{"compound": "CsAu₂Bi₂", "space_group": "P2₁/m", "method": "r²SCAN+rVV10", "E_form [eV/atom]": -0.23}